Simulation summary

crystal, symmetry, case, theory, remark, ionization energy [eV], experimental value
(110) KIn2ClBr2 surface, "I4/mmm, no. 139", 9.6 Å film, DFT (PBEsol), -, 4.54, -
CsNiBr3, P63/mmc, "(11-20) surface, 11.1 Å film", hybrid DFT (HSE06), -, 6.57, -
(100) SrBe2PAs surface, "I4mm, no. 107", 3.7 Å film, HSE03, "doubtful: the cells may differ in a second way, such as a distortion that only some of them made, so their differences needn't come from the stated change", 4.83, -
(100) PbBiO2F surface, "P21/m, no. 11", 12.3 Å film, hybrid DFT (HSE06), -, 5.91, -
(10-10) CaCuBi surface, "P63mc, no. 186", 15.9 Å film, hybrid DFT (HSE06), -, 4.10, -
(11-20) ZnMoN2 surface, "P63/mmc, no. 194", 4.3 Å film, SG4, -, 4.12, -
(010) Cs2LiSb surface, "Cmcm, no. 63", 17.5 Å film, HISS, -, 2.54, -
(110) BeZnS2 surface, "I-42d, no. 122", 7.2 Å film, r2SCAN+D3(BJ), -, 6.61, -
(10-10) Pb6Se5Te surface, "P-3m1, no. 164", 11.3 Å film, hybrid DFT (HSE06), -, 5.17, -
BiSeI, P21/m, "sheet, 2 layers", PBEsol+D3(BJ), -, 6.03, BiSeI (Pnma): ionisation energy = 6.3 eV (approximate; BiOI contamination observed on sample surface)
(10-10) ordered Si0.5Sn0.5 surface, "P-3m1, no. 164", "7.3 Å film, hydrogen-capped", hybrid DFT (HSE06), -, 4.96, -
(001) Cu2ZrSSeTe surface, "C2/m, no. 12", 21.1 Å film, DFT (r2SCAN), -, 4.34, -
(110) ZrPbO4 surface, "I41md, no. 109", 12.3 Å film, hybrid DFT (HSE06), -, 8.61, -
(001) YAgSe2 surface, "P-421m, no. 113", 4.3 Å film, rSCAN, -, 6.14, -
CaAlAsO, P63mc, "(11-20) surface, 5.8 Å film", hybrid DFT (HSE06), -, 5.01, -
(11-20) InSbTe2 surface, "R3m, no. 160", 8.6 Å film, WC, -, 4.43, -